Simulation summary

| compound | case | theory | remark | result |
|---|---|---|---|---|
| a free-standing (110) film of 8 cation layers cut from polar orthorhombic (Pca21) ZrO2 | polar axis c, at -3% biaxial strain, bare | HSE06 on r2SCAN+rVV10 geometries | not checked against measurements; it may have no barrier to the lower form; only metastable; the k-mesh can miss a band edge | χ (from bulk CBM, face with higher E_vac) 2.07 eV; E_vac − E_CBM(bulk) at the face with the lower vacuum level 1.16 eV |
| free-standing (111) slab of monoclinic (P21/c) Hf0.5Zr0.5O2 with 5 cation layers | Hf and Zr in alternate planes, with 4 × (O added as a peroxide) on each face per 49 Å² cell | r2SCAN+rVV10 | not checked against measurements; the k-mesh can miss a band edge | χ (from bulk CBM, face with higher E_vac) 4.13 eV; E_vac − E_CBM(bulk) at the face with the lower vacuum level 3.99 eV |
| polar o-phase (Pca21) HfO2 (001) film with 8 layers of metal ions and vacuum on both sides | polar axis c, with 1 × (F⁻ added on the positive face and O replaced by F on the negative face) per 26 Å² cell | r2SCAN+rVV10 | not checked against measurements; the k-mesh can miss a band edge | electron affinity (EA) based on the bulk conduction band edge, on the face with positive polarisation charge 1.84 eV; bulk-referenced electron affinity (negative polarization face) 2.61 eV |
| unsupported 6-cation-layer slab model of the brookite TiO2 (100) surface | indexed on a 9.2 × 5.4 × 5.1 Å cell, bare | r2SCAN+rVV10 | not checked against measurements; the k-mesh can miss a band edge | electron affinity (EA) based on the bulk conduction band edge, averaged over the top and bottom surfaces 5.29 eV |